{"compound": "alpha-quartz silica", "space_group": "P3_221, No. 154", "system": "nearest-neighbor C_{O}–P_{Si} pair, charge 0, spin 1/2, about C1 symmetry, nucleus: O with 1 P at 1.57 Å and 1 Si at 1.64 Å, 2.65 Å from the atom with the most spin", "method": "DD-PBE0 on HSE06 geometries", "¹⁷O isotropic hyperfine coupling constant [MHz]": -28.2, "anisotropic ¹⁷O hyperfine coupling constant b (A∥ = a + 2b) [MHz]": -5.79, "¹⁷O C_Q [MHz]": -7.39, "Voronoi spin population of the atom [electrons]": 0.034}
{"compound": "monoclinic HfO2", "space_group": "P21/c", "system": "Fe on Hf's site, charge -2, spin 2, about C1 symmetry, nucleus: O with 3 Hf at 2.08 to 2.19 Å and 1 Fe at 2.31 Å, 2.31 Å from the atom with the most spin", "method": "r2SCAN on HSE06 geometries", "remark": "in a test radical the isotropic part was over 25% off the all-electron value", "¹⁷O isotropic hyperfine coupling constant [MHz]": -7.59, "anisotropic ¹⁷O hyperfine coupling constant b (A∥ = a + 2b) [MHz]": -1.88}
{"compound": "alpha-alumina", "space_group": "R-3c, No. 167", "system": "nearest-neighbor Ge_{Al}–H_{i} pair, charge +1, spin 1/2, about C1 symmetry, nucleus: O with 3 Al at 1.84 to 1.96 Å and 1 Ge at 1.94 Å, 1.94 Å from the atom with the most spin", "method": "PBEsol on HSE06 geometries", "remark": "this charge is never the stable one", "¹⁷O isotropic hyperfine coupling constant [MHz]": -133, "anisotropic ¹⁷O hyperfine coupling constant b (A∥ = a + 2b) [MHz]": -19.6, "¹⁷O C_Q [MHz]": 2.82, "Voronoi spin population of the atom [electrons]": 0.124}
{"compound": "IGZO", "space_group": "P2/m, No. 10", "system": "nearest-neighbor Ga_{Zn}–V_{In} pair, Ga and Zn ordered in rows, charge -1, spin 1/2, on the In site with 6 O at a mean 2.19 Å, about Cs symmetry, nucleus: O with 1 Zn at 2.02 Å and 2 In at 2.22 to 2.23 Å, with the most spin", "method": "DD-PBE0 on HSE06 geometries", "¹⁷O isotropic hyperfine coupling constant [MHz]": -50.6, "anisotropic ¹⁷O hyperfine coupling constant b (A∥ = a + 2b) [MHz]": -133, "¹⁷O C_Q [MHz]": -14.6, "Voronoi spin population of the atom [electrons]": 0.927}
{"compound": "rutile titanium dioxide", "system": "Cu_{Ti} defect, charge -1, spin 1, about D2h symmetry, nucleus: O with 3 Ti at 1.95 to 1.99 Å, 4.51 Å from the atom with the most spin, mean of 2 alike", "method": "DFT-HSE06", "¹⁷O isotropic hyperfine coupling constant [MHz]": -1.12, "anisotropic ¹⁷O hyperfine coupling constant b (A∥ = a + 2b) [MHz]": -0.51, "¹⁷O C_Q [MHz]": 1.80, "η_Q": 0.88, "Voronoi spin population of the atom [electrons]": 0.005, "l = 1 component of the spin population in the atom's PAW sphere [electrons]": 0.003}